Calculated properties

1. clean Cu(111), reaction AlCl3 → AlCl2* + Cl* at a full inhibitor layer of aniline (bound by aniline → C6H6N* + ½ H2; 5.4 per nm²), 1.48 nm² periodic slab, gas held at 10 Pa: transition-state theory on rev-vdW-DF2//r²SCAN+rVV10 (remark: not checked against measurements; an inhibitor lifts off the surface, over an unknown barrier; from a constrained structure, not a true saddle; includes a rearrangement of the surface; the product can fall back, so it assumes a further step that takes 1 s; the top may be a constrained point on the way into the layer; with estimated vibrations) common logarithm of the net per-site reaction rate in s⁻¹ at 150 °C, competition from other reactions ignored -6.5, common logarithm of the net per-site reaction rate in s⁻¹ at 250 °C, competition from other reactions ignored -7.5, common logarithm of the net per-site reaction rate in s⁻¹ at 350 °C, competition from other reactions ignored -8.1
2. clean W(110), reaction [C4H9S]* + HfCp(NMe2)3 → NMe2* + [C4H9S]Hf(C5H5)(NMe2)2 (HfCp(NMe2)3 = (cyclopentadienyl)tris(dimethylamido)hafnium) at a full inhibitor layer of butanethiol (bound by BuSH → C4H9S* + ½ H2; 6.1 per nm²), less one molecule per cell,, 1.48 nm² periodic slab, gas held at 10 Pa: transition-state theory on rev-vdW-DF2//r²SCAN+rVV10 (remark: not checked against measurements; from a constrained structure, not a true saddle; the final products' energy is unknown; the reference layer relaxed to a lower form; with estimated vibrations) common logarithm of the net per-site reaction rate in s⁻¹ at 150 °C, competition from other reactions ignored -95.8, common logarithm of the net per-site reaction rate in s⁻¹ at 250 °C, competition from other reactions ignored -78.8, common logarithm of the net per-site reaction rate in s⁻¹ at 350 °C, competition from other reactions ignored -67.3
3. methylated a-SiO2 (SiOCH model) with 2.8 Si-CH3 and 1.4 OH per nm², reaction [C7H17NO2Si]H* + Ru(EtCp)2 → [C7H17NO2Si]Ru(EtCp)* + EtCpH (Ru(EtCp)2 = bis(ethylcyclopentadienyl)ruthenium) at a full inhibitor layer of (3-aminopropyl)triethoxysilane (bound by APTES + H* → SiC7H18NO2* + C2H6O; 0.7 per nm²), 1.45 nm² periodic slab, gas held at 10 Pa: transition-state theory on rev-vdW-DF2//r²SCAN+rVV10 (remark: not checked against measurements; an unconfirmed saddle; one patch of a glass that a learned potential made; the separated products may be too high; the slab may have a lower form; with estimated vibrations) common logarithm of the net per-site reaction rate in s⁻¹ at 150 °C, competition from other reactions ignored -21.3, common logarithm of the net per-site reaction rate in s⁻¹ at 250 °C, competition from other reactions ignored -16.4, common logarithm of the net per-site reaction rate in s⁻¹ at 350 °C, competition from other reactions ignored -13.1
4. clean Ru(0001), reaction Ru(EtCp)2 → C14H17Ru* + H* (by C-H scission; Ru(EtCp)2 = bis(ethylcyclopentadienyl)ruthenium) at a full inhibitor layer of benzenethiol (bound by PhSH → C6H5S* + ½ H2; 1.9 per nm²), less one molecule per cell,, 1.57 nm² periodic slab, gas held at 10 Pa: transition-state theory on rev-vdW-DF2//r²SCAN+rVV10 (remark: not checked against measurements; an unconfirmed saddle; assumes that the H is carried off; the inhibitors move aside, over an unknown barrier; with estimated vibrations) common logarithm of the net per-site reaction rate in s⁻¹ at 150 °C, competition from other reactions ignored 4.2, common logarithm of the net per-site reaction rate in s⁻¹ at 250 °C, competition from other reactions ignored 4.1, common logarithm of the net per-site reaction rate in s⁻¹ at 350 °C, competition from other reactions ignored 4.1
5. clean TiN(100), reaction MoO2Cl2 → MoO2Cl* + Cl* at a full inhibitor layer of methanesulfonic acid (bound by MeSO3H → CH3SO3* + ½ H2; 5.6 per nm²), 1.78 nm² periodic slab, gas held at 10 Pa: transition-state theory on r²SCAN+rVV10 (remark: not checked against measurements; from a constrained structure, not a true saddle; its electronic state is in doubt; the final products' energy is unknown; with estimated vibrations) common logarithm of the net per-site reaction rate in s⁻¹ at 250 °C, competition from other reactions ignored -45.6, common logarithm of the net per-site reaction rate in s⁻¹ at 400 °C, competition from other reactions ignored -35.9, common logarithm of the net per-site reaction rate in s⁻¹ at 550 °C, competition from other reactions ignored -29.7
6. amorphous HfO2 with 6.7×10¹⁴ OH/cm², reaction [C6H5N]H* + LaCp3 → [C6H5N]La(C5H5)2* + CpH (LaCp3 = tris(cyclopentadienyl)lanthanum) at a full inhibitor layer of aniline (bound by aniline + OH* → C6H6N* + H2O; 4.2 per nm²), less one molecule per cell,, 1.19 nm² periodic slab, gas held at 10 Pa: transition-state theory on HSE06-D3(BJ)//r²SCAN+rVV10 (remark: not checked against measurements; one patch of a glass that a learned potential made; with estimated vibrations) common logarithm of the net per-site reaction rate in s⁻¹ at 150 °C, competition from other reactions ignored -13.8, common logarithm of the net per-site reaction rate in s⁻¹ at 250 °C, competition from other reactions ignored -11.7, common logarithm of the net per-site reaction rate in s⁻¹ at 350 °C, competition from other reactions ignored -10.3
7. clean Pt(111), reaction C4H7O* → C4H6O + H* at a full inhibitor layer of butanal (bound by butanal → C4H7O* + ½ H2; 5.4 per nm²), cell footprint 1.67 nm²: transition-state theory on rev-vdW-DF2//r²SCAN+rVV10 (remark: r2SCAN+rVV10 missed its lab check on layers' densities and losses; other bonds change too; the loss may only thin the layer; the reference surface relaxed to a lower form) common logarithm of the net per-site reaction rate in s⁻¹ at 150 °C, competition from other reactions ignored -1.2, common logarithm of the net per-site reaction rate in s⁻¹ at 250 °C, competition from other reactions ignored 2.6, common logarithm of the net per-site reaction rate in s⁻¹ at 350 °C, competition from other reactions ignored 5.0, common logarithm of the net per-site reaction rate in s⁻¹ at 450 °C, competition from other reactions ignored 6.4
8. NH2/H-terminated Si(100)-(2×1) (one of each per dimer, all NH2 on the same side of the dimer row), reaction [C4H9S]* + Ru(EtCp)2 → EtCp* + [C4H9S]Ru(EtCp) (Ru(EtCp)2 = bis(ethylcyclopentadienyl)ruthenium) at a full inhibitor layer of butanethiol (bound by BuSH + NH2* → C4H9S* + NH3; 3.4 per nm²), 1.18 nm² periodic slab, gas held at 10 Pa: transition-state theory on HSE06-D3(BJ)//r²SCAN+rVV10 (remark: not checked against measurements; from a constrained structure, not a true saddle; the final products' energy is unknown; with estimated vibrations) common logarithm of the net per-site reaction rate in s⁻¹ at 150 °C, competition from other reactions ignored -58.7, common logarithm of the net per-site reaction rate in s⁻¹ at 250 °C, competition from other reactions ignored -48.1, common logarithm of the net per-site reaction rate in s⁻¹ at 350 °C, competition from other reactions ignored -40.9
9. amorphous WO3 with 4.1 OH per nm² (a model of tungsten's native oxide), carrying the product of O-H* + Ru(cymene)(chd) → O-Ru(chd)(cymene·H)*, reaction Ru(chd)(cymene·H)* + H2 → RuH(chd)* + cymene·H2 (with further changes of bonds), 1.46 nm² periodic slab, gas held at 10 Pa: transition-state theory on HSE06-D3(BJ)//r²SCAN+rVV10 (remark: not checked against measurements; a lower path may exist; one patch of a glass that a learned potential made; other bonds change too) common logarithm of the net per-site reaction rate in s⁻¹ at 150 °C, competition from other reactions ignored -8.0, common logarithm of the net per-site reaction rate in s⁻¹ at 250 °C, competition from other reactions ignored -5.7, common logarithm of the net per-site reaction rate in s⁻¹ at 350 °C, competition from other reactions ignored -4.1, common logarithm of the net per-site reaction rate in s⁻¹ at 450 °C, competition from other reactions ignored -2.9
10. amorphous Si3N4 with 4.3 NH2 and 4.3 NH per nm², reaction [C6H5O]* + MoCl5 → Cl* + [C6H5O]MoCl4 at a full inhibitor layer of phenol (bound by phenol → C6H5O* + H*; 1.7 per nm²), 1.16 nm² cell, gas at 10 Pa: transition-state theory on r²SCAN+rVV10 (remark: not checked against measurements; from a constrained structure, not a true saddle; its edge-sharing tetrahedra may be unusually reactive; one patch of a glass that a learned potential made; the slab has a lower form; with estimated vibrations) common logarithm of the net per-site reaction rate in s⁻¹ at 250 °C, competition from other reactions ignored -7.0, common logarithm of the net per-site reaction rate in s⁻¹ at 400 °C, competition from other reactions ignored -5.7, common logarithm of the net per-site reaction rate in s⁻¹ at 550 °C, competition from other reactions ignored -5.0
11. amorphous Al2O3 with 7.2×10¹⁴ OH/cm², reaction WOCl4 → WOCl3* + Cl* at a full inhibitor layer of aniline (bound by aniline + OH* → C6H6N* + H2O; 4.5 per nm²), less one molecule per cell,, 1.11 nm² periodic slab, gas held at 10 Pa: transition-state theory on r²SCAN+rVV10 (remark: not checked against measurements; from a constrained structure, not a true saddle; one patch of a glass that a learned potential made; the product can fall back, so it assumes a further step that takes 1 s; the slab has a lower form; with estimated vibrations) common logarithm of the net per-site reaction rate in s⁻¹ at 250 °C, competition from other reactions ignored -26.9, common logarithm of the net per-site reaction rate in s⁻¹ at 400 °C, competition from other reactions ignored -24.3, common logarithm of the net per-site reaction rate in s⁻¹ at 550 °C, competition from other reactions ignored -22.6
12. Si0.5Ge0.5(100)-(2×1) slab with one H adsorbed on each atom of the surface dimers, reaction Si-H* + GeCl4 → Si-Cl* + GeHCl3, 1.22 nm² periodic slab, gas held at 10 Pa: transition-state theory on optB88-vdW//r²SCAN+rVV10 (remark: r2SCAN+rVV10 missed its lab check on sticking probabilities; one random arrangement of the alloy; with estimated vibrations) common logarithm of the net per-site reaction rate in s⁻¹ at 150 °C, competition from other reactions ignored -8.4, common logarithm of the net per-site reaction rate in s⁻¹ at 250 °C, competition from other reactions ignored -6.6, common logarithm of the net per-site reaction rate in s⁻¹ at 350 °C, competition from other reactions ignored -5.5, common logarithm of the net per-site reaction rate in s⁻¹ at 450 °C, competition from other reactions ignored -4.6
13. Cu2O(100) with 5.6 bridging OH per nm² (a model of copper's native oxide), carrying the product of O-H* + Ru(EtCp)(NC4H4) → O-Ru(EtCp)* + pyrrole, reaction Ru(EtCp)* + H2 → RuH* + EtCpH, 1.43 nm² periodic slab, gas held at 10 Pa: transition-state theory on optB88-vdW//r²SCAN+rVV10 (remark: not checked against measurements; a spin crossing wasn't calculated; the precursor's own reaction is doubtful; the product can fall back, so it assumes a further step that takes 1 s; with estimated vibrations) common logarithm of the net per-site reaction rate in s⁻¹ at 150 °C, competition from other reactions ignored -15.6, common logarithm of the net per-site reaction rate in s⁻¹ at 250 °C, competition from other reactions ignored -14.8, common logarithm of the net per-site reaction rate in s⁻¹ at 350 °C, competition from other reactions ignored -14.1, common logarithm of the net per-site reaction rate in s⁻¹ at 450 °C, competition from other reactions ignored -11.7
14. hydroxylated (0001) face of hexagonal La2O3 at an areal OH density of 10.0 nm⁻², reaction Ru(tmm)(CO)3 → Ru(tmm)(CO)2* + CO (Ru(tmm)(CO)3 = tricarbonyl(trimethylenemethane)ruthenium), 1.20 nm² periodic slab, gas held at 10 Pa: transition-state theory on HSE06-D3(BJ)//r²SCAN+rVV10 (remark: r2SCAN+rVV10 missed its lab check on sticking probabilities; a lower path may exist; includes a rearrangement of the surface; other bonds change too; the slab has a lower form; the surface has many forms, and lower ones may exist; with estimated vibrations) common logarithm of the net per-site reaction rate in s⁻¹ at 150 °C, competition from other reactions ignored -9.8, common logarithm of the net per-site reaction rate in s⁻¹ at 250 °C, competition from other reactions ignored -8.2, common logarithm of the net per-site reaction rate in s⁻¹ at 350 °C, competition from other reactions ignored -7.1, common logarithm of the net per-site reaction rate in s⁻¹ at 450 °C, competition from other reactions ignored -6.2
15. disordered RuO2 layer on Ru(0001), with 3.8 OH per nm² (a model of ruthenium's native oxide), reaction C3H9OSi* + H2O → C3H10OSi + OH* at a full inhibitor layer of (dimethylamino)trimethylsilane (bound by SiMe3(NMe2) + H* → SiC3H9* + C2H7N; 2.5 per nm²), 1.57 nm² cell, gas at 10 Pa: transition-state theory on r²SCAN+rVV10 (remark: this method missed its lab check on layers' densities and losses; a higher saddle may lie on the way; a structure isn't fully relaxed; its electronic state is in doubt; one patch of a glass that a learned potential made; the loss may only thin the layer) common logarithm of the net per-site reaction rate in s⁻¹ at 150 °C, competition from other reactions ignored -2.7, common logarithm of the net per-site reaction rate in s⁻¹ at 250 °C, competition from other reactions ignored -2.2, common logarithm of the net per-site reaction rate in s⁻¹ at 350 °C, competition from other reactions ignored -1.8, common logarithm of the net per-site reaction rate in s⁻¹ at 450 °C, competition from other reactions ignored -1.5
16. a-MoO3 surface (4.1 OH nm⁻²) representing the native oxide of molybdenum, reaction O-H* + MoO2Cl2 → O-MoO2Cl* + HCl at a full inhibitor layer of bis(dimethylamino)dimethylsilane (bound by SiMe2(NMe2)2 + H* → SiC4H12N* + C2H7N; 2.0 per nm²), 1.46 nm² periodic slab, gas held at 10 Pa: transition-state theory on r²SCAN+rVV10 (remark: not checked against measurements; from a constrained structure, not a true saddle; one patch of a glass that a learned potential made; with estimated vibrations) common logarithm of the net per-site reaction rate in s⁻¹ at 250 °C, competition from other reactions ignored -0.2, common logarithm of the net per-site reaction rate in s⁻¹ at 400 °C, competition from other reactions ignored -0.4, common logarithm of the net per-site reaction rate in s⁻¹ at 550 °C, competition from other reactions ignored -0.5
17. OH-terminated wz-CoO(0001), 5.7 bridge-bonded OH per nm², a model for cobalt's native oxide, reaction O-H* + Ru(EtCp)2 → O-Ru(EtCp)* + EtCpH (Ru(EtCp)2 = bis(ethylcyclopentadienyl)ruthenium) at a full inhibitor layer of butylphosphonic acid (bound by BuPO3H2 → PC4H10O3* + H*; 2.8 per nm²), 1.40 nm² periodic slab, gas held at 10 Pa: transition-state theory on r²SCAN+rVV10 (remark: not checked against measurements; an unconfirmed saddle; other bonds change too; the separated products may be too high; with estimated vibrations) common logarithm of the net per-site reaction rate in s⁻¹ at 150 °C, competition from other reactions ignored -39.9, common logarithm of the net per-site reaction rate in s⁻¹ at 250 °C, competition from other reactions ignored -32.5, common logarithm of the net per-site reaction rate in s⁻¹ at 350 °C, competition from other reactions ignored -27.4
18. Mo(110)-(2×1)-O (0.5 ML, threefold hollow sites), reaction RuCp2 → C10H9Ru* + H* (by C-H scission, on the surface's metal atoms; RuCp2 = bis(cyclopentadienyl)ruthenium), 1.12 nm² periodic slab, gas held at 10 Pa: transition-state theory on r²SCAN+rVV10 (remark: this method missed its lab check on sticking probabilities; assumes that the H is carried off) common logarithm of the net per-site reaction rate in s⁻¹ at 150 °C, competition from other reactions ignored 1.5, common logarithm of the net per-site reaction rate in s⁻¹ at 250 °C, competition from other reactions ignored 1.2, common logarithm of the net per-site reaction rate in s⁻¹ at 350 °C, competition from other reactions ignored 1.1, common logarithm of the net per-site reaction rate in s⁻¹ at 450 °C, competition from other reactions ignored 1.0
19. amorphous InGaZnO4 with 6.9 OH per nm², reaction O-H* + Hf(OtBu)4 → O-Hf(OtBu)3* + tBuOH (Hf(OtBu)4 = tetrakis(tert-butoxo)hafnium), 2.33 nm² cell, gas at 10 Pa: transition-state theory on optB88-vdW//r²SCAN+rVV10 (remark: r2SCAN+rVV10 missed its lab check on sticking probabilities; includes a rearrangement of the surface; one patch of a glass that a learned potential made; the adsorbed molecule has a nearly broken bond; the slab has a lower form) common logarithm of the net per-site reaction rate in s⁻¹ at 150 °C, competition from other reactions ignored 4.1, common logarithm of the net per-site reaction rate in s⁻¹ at 250 °C, competition from other reactions ignored 4.0, common logarithm of the net per-site reaction rate in s⁻¹ at 350 °C, competition from other reactions ignored 4.0, common logarithm of the net per-site reaction rate in s⁻¹ at 450 °C, competition from other reactions ignored 4.0
20. amorphous Ta2O5 with 4.7 OH per nm², carrying the product of O-H* + Ru(acac)2(CO)2 → O-Ru(acac)(CO)2* + Hacac, reaction Ru(acac)(CO)2* + H2 → RuH(CO)2* + Hacac, 1.27 nm² cell, gas at 10 Pa: transition-state theory on rev-vdW-DF2//r²SCAN+rVV10 (remark: not checked against measurements; a lower path may exist; one patch of a glass that a learned potential made; the precursor's own reaction is doubtful; the reference surface relaxed to a lower form; the slab has a lower form) common logarithm of the net per-site reaction rate in s⁻¹ at 150 °C, competition from other reactions ignored -16.7, common logarithm of the net per-site reaction rate in s⁻¹ at 250 °C, competition from other reactions ignored -12.9, common logarithm of the net per-site reaction rate in s⁻¹ at 350 °C, competition from other reactions ignored -10.3, common logarithm of the net per-site reaction rate in s⁻¹ at 450 °C, competition from other reactions ignored -8.4
21. GaN(0001) with θ(OH) = 0.75 and θ(H2O) = 0.25 per top-layer Ga atom, reaction MoCl5 → MoCl5* (in which the surface's O-H bond parts), 1.05 nm² periodic slab, gas held at 10 Pa: transition-state theory on HSE06-D3(BJ)//r²SCAN+rVV10 (remark: r2SCAN+rVV10 missed its lab check on sticking probabilities; a lower, reacted state exists; from a constrained structure, not a true saddle; includes a surface proton's move; the polar slab has an unscreened field; the product can fall back, so it assumes a further step that takes 1 s; the slab has a lower form; with estimated vibrations) common logarithm of the net per-site reaction rate in s⁻¹ at 150 °C, competition from other reactions ignored -6.4, common logarithm of the net per-site reaction rate in s⁻¹ at 250 °C, competition from other reactions ignored -4.5, common logarithm of the net per-site reaction rate in s⁻¹ at 350 °C, competition from other reactions ignored -3.9, common logarithm of the net per-site reaction rate in s⁻¹ at 450 °C, competition from other reactions ignored -4.1
22. amorphous TiO2 with 4.1 OH per nm², carrying the product of O-H* + Mo(NtBu)2(NMe2)2 → O-Mo(NtBu)2(NMe2)* + HNMe2, reaction Mo(NtBu)2(NMe2)* + H2 → MoH(NtBu)2* + HNMe2 (with further changes of bonds), 1.46 nm² cell, gas at 10 Pa: transition-state theory on HSE06-D3(BJ)//r²SCAN+rVV10 (remark: not checked against measurements; one patch of a glass that a learned potential made; other bonds change too; the precursor's own reaction is doubtful) common logarithm of the net per-site reaction rate in s⁻¹ at 150 °C, competition from other reactions ignored -0.6, common logarithm of the net per-site reaction rate in s⁻¹ at 250 °C, competition from other reactions ignored -0.1, common logarithm of the net per-site reaction rate in s⁻¹ at 350 °C, competition from other reactions ignored 0.2, common logarithm of the net per-site reaction rate in s⁻¹ at 450 °C, competition from other reactions ignored 0.4
23. hydroxylated monoclinic ZrO2(-111), with 4.5 bridging OH per nm², carrying the product of O-H* + MoCp2H2 → O-MoH2(C5H5)* + CpH, reaction MoH2(C5H5)* + H2 → MoH3(C5H5)* + H* (with that H on an atom that held the fragment), 1.33 nm² periodic slab, gas held at 10 Pa: transition-state theory on HSE06-D3(BJ)//r²SCAN+rVV10 (remark: not checked against measurements; a higher saddle may lie on the way; an unconfirmed saddle; from a constrained structure, not a true saddle; the product can fall back, so it assumes a further step that takes 1 s) common logarithm of the net per-site reaction rate in s⁻¹ at 150 °C, competition from other reactions ignored -2.6, common logarithm of the net per-site reaction rate in s⁻¹ at 250 °C, competition from other reactions ignored -3.6, common logarithm of the net per-site reaction rate in s⁻¹ at 350 °C, competition from other reactions ignored -4.7, common logarithm of the net per-site reaction rate in s⁻¹ at 450 °C, competition from other reactions ignored -5.5